Simulation summary

At the r2SCAN level, B on Al's site next to Ca on Al's site in wurtzite AlN (space group P63mc) (charge -1, Cs symmetry) shows a minimum B-N bond distance at the defect site of 1.450 Å and a total spin magnetic moment of 0 μ_B.